Simulation summary

| Crystal | Symmetry | System | Theory | Result |
|---|---|---|---|---|
| (10$\bar{1}$0)-oriented MnNi$_3$Ga$_2$ surface | P$\bar{3}$m1 | film thickness 3.5 Å | HSE06 | DOS near E$_F$ (about ±0.2 eV) 0.412 states/eV per atom; degree of spin polarisation around E$_F$ -48.37 %; maximum site-projected spin moment 4.176 Bohr magnetons |
| InBi$_3$Te$_4$ | I4/mmm | - | BEEF-vdW | DOS near E$_F$ (about ±0.2 eV) 0.536 states/eV per atom |